PW91 gives Fe3Co2Ni7 [P-4m2] ((001) in-plane biaxial strain of -2.4%) a density of states within about 0.4 eV of the Fermi level of 0.752 states/eV per atom, a spin polarisation near the Fermi level of -54.59 % and a largest spin moment on one atom of 2.837 μB.
r2SCAN+rVV10 predicts that TaNbN2 [C2] has a density of states within about 0.4 eV of the Fermi level of 0.115 states/eV per atom.
PBEsol gives Sn2Si6C7Ge [P3m1] (-1% biaxial strain in the (0001) plane) a density of states within about 0.4 eV of the Fermi level of 0.202 states/eV per atom, an energy relative to the unstrained cell of 10.33 meV/atom and a mean in-plane stress, positive in tension of 0.868 GPa.
PBE gives Fe7PtPd6 [P4/mmm] a density of states within about 0.4 eV of the Fermi level of 0.713 states/eV per atom, a spin polarisation near the Fermi level of -56.66 % and a largest spin moment on one atom of 2.957 μB.
PBE predicts that HfTi2N3 [P2/m] has a density of states within about 0.4 eV of the Fermi level of 0.417 states/eV per atom.
PBE gives Ru3IrCo3 [P3m1] (-2% strain applied along the [0001] axis) a density of states within about 0.4 eV of the Fermi level of 1.115 states/eV per atom, a spin polarisation near the Fermi level of -13.79 %, a largest spin moment on one atom of 1.707 μB, an energy relative to the unstrained cell of 6.560 meV/atom and a uniaxial stress, positive in tension of -7.987 GPa.
r2SCAN+D3(BJ) predicts that HfZrTa2Te8 [P2/m] (-1.2% uniaxial strain along [010]) has a density of states within about 0.4 eV of the Fermi level of 0.424 states/eV per atom, an energy relative to the unstrained cell of 0.859 meV/atom and a uniaxial stress, positive in tension of -0.796 GPa.
PBEsol predicts that Ti3NbCo12 [Cmmm] (-2.25% biaxial strain parallel to (010), zero out-of-plane strain) has a density of states within about 0.4 eV of the Fermi level of 1.178 states/eV per atom, an energy relative to the unstrained cell of 22.98 meV/atom and a mean in-plane stress, positive in tension of -15.06 GPa.
r2SCAN predicts that Sn6SiC5 [Cm] (6 GPa) has a density of states within about 0.4 eV of the Fermi level of 0.238 states/eV per atom.
rev-vdW-DF2 predicts that As4SeO [Pc] (4 GPa) has a density of states within about 0.4 eV of the Fermi level of 0.317 states/eV per atom.
PBEsol gives V2H [I41/amd] a density of states within about 0.4 eV of the Fermi level of 0.713 states/eV per atom.
r2SCAN+rVV10 predicts that CoNiCuAl3 [Cmcm] (3 GPa) has a density of states within about 0.4 eV of the Fermi level of 0.460 states/eV per atom.